Calculated properties

When ordered Ga$_{0.75}$Al$_{0.25}$Sb (No. 8) is calculated with DFT (PBEsol), the volume is 29 Å³/atom. When MoSi$_{2}$Zr (No. 11) (same cell size and shape as ZrTiSi$_{2}$) is calculated with r2SCAN meta-GGA, the mean distance to the nearest neighbour is 2.548 Å and the mean distance from the Mo site to its 7 nearest neighbours is 2.675 Å. When PbSSeSn (No. 160) is calculated with DFT-LDA, the energy of formation is -0.5 eV/atom. As measured, unstrained GeO2 (rutile, P42/mnm) has a band gap of 4.68 eV. When argutite (GeO$_{2}$) (strained +1.5% in shear between [001] and [100]) is calculated with WC, the computed band gap is 1.4 eV. When CdF$_{6}$GaIn (No. 149) (+3.6% biaxial (0001) strain at constant perpendicular cell length) is calculated with HSE06 hybrid DFT, the computed smallest direct gap is 4.123 eV. When AlCuSnTe$_{4}$ (No. 82) is calculated with r²SCAN+SOC, the energy of formation is -0.3 eV/atom. When MgCd3Se4 (C2/m) is calculated with DFT (PBEsol), the density of states within about 0.2 eV of the Fermi level is 0.147 states/eV per atom. When Ga$_{3}$Pd$_{2}$Sr (No. 191) is calculated with DFT (PBEsol), the resistivity times mean free path, ρλ (along c) is 12.20 10⁻¹⁶ Ω m², the Poisson's ratio (Hill average) is 0.310, the longitudinal speed of sound in a polycrystal is 4.420 km/s, the transverse speed of sound in a polycrystal is 2.319 km/s and the elastic Debye temperature is 293.3 K. We ran DFT (PBEsol) on Pb4Cu2SeTe5 (P3m1) and found that its volume is 27 Å³/atom. We ran DFT (PBEsol) on Ni3PtAl4 (Pmmm) and found that its lowest optical phonon at the zone centre (negative if imaginary) is 53.42 cm⁻¹. We ran PET-OMat-S+D3(BJ) (machine-learned potential) on NbO$_{8}$Si$_{2}$Y (No. 82) and found that its shear modulus (Hill average) is 97.57 GPa, its Young's modulus (Hill average) is 254.3 GPa, its elastic constant C11 is 397.4 GPa, its elastic constant C12 is 177.4 GPa, its elastic constant C13 is 136.9 GPa and its elastic constant C33 is 282.1 GPa. When CdCl$_{6}$InRb (No. 149) is calculated with DFT (PBEsol), the static permittivity is 7.